DFT results

| compound | case | functional | remark | result |
|---|---|---|---|---|
| single germanium vacancy near the boundary between SiO2 and (001) Si0.75Ge0.25 pseudomorphically strained to silicon | 2.1 Å into the Si0.75Ge0.25 from interface 1, at a site bonded to 1 Ge + 3 Si | r2SCAN | one site in one model; a metastable level in HSE06; a lower state of another sort isn't counted; the same calculation in HSE06 missed its lab check | ε(-1/-2) − E_VBM, Si0.75Ge0.25 0.57 eV |
| Si vacancy with added 3 H near the interface of HfO2/SiO2 on Si0.75Ge0.25(001) strained to Si | 3.1 Å into the Si0.75Ge0.25 from interface 1, the upper (001) face of Si0.75Ge0.25 against SiO2 | HISS | one site in one model; the same calculation in HSE06 missed its lab check | ε(+1/0) − E_VBM, Si0.75Ge0.25 0.07 eV; ε(0/-1) − E_VBM, Si0.75Ge0.25 0.98 eV |
| N on Si's site near the interface of pseudomorphic Si0.75Ge0.25 on Si(001) | 3.7 Å into the Si from interface 1 | HISS | one site in one model; the same calculation in HSE06 missed its lab check | ε(+1/0) − E_VBM, Si0.75Ge0.25 0.19 eV; ε(0/-1) − E_VBM, Si0.75Ge0.25 0.91 eV |